Computed values

| compound | system | method | remark | average displacement threshold energy for creating any lasting defect, over 6 random directions [eV] | minimum displacement threshold energy over 10 directions tested, for any lasting defect [eV] | mean TDE for producing a Frenkel pair of any atom, not only the struck one, over 6 random directions [eV] | lowest threshold displacement energy for a Frenkel pair, not necessarily of the struck atom, of 10 directions tried [eV] |
|---|---|---|---|---|---|---|---|
| InGaAs2 | As knock-on, CuAu-ordered zinc blende structure, bonded to 2 Ga and 2 In, 144-atom cell at 0 K | r2SCAN molecular dynamics | not checked against measurements | 12.8 | 9.52 | 12.8 | 9.52 |